Simulation summary

Q: What does PBEsol give for the ordered CdS0.5Te0.5 (1 0 0) surface (Pmn21) (10.9 Å slab)?
A: The surface energy is 0.3 J/m2.

Q: What does LDA (VWN) give for the Pt2Cu3 (1 1 0) surface (P42/m) (8.2 Å slab)?
A: The density of states within about 0.2 eV of the Fermi level is 0.642 states/eV per atom.

Task: estimate the r2SCAN result for Ti2Pt3S5Se5 (Cm) (remark: doubtful: it includes the strain energy of another functional's geometry).
Answer: energy of formation -0.8 eV/atom

Task: estimate the r2SCAN result for a neutral Ba monovacancy in Ba2TiNbO6 (Fm-3m) (cell size N_atoms = 40).
Answer: mean outward shift of the defect site's first shell of neighbours 0.045 Å and largest shift of a host atom 0.116 Å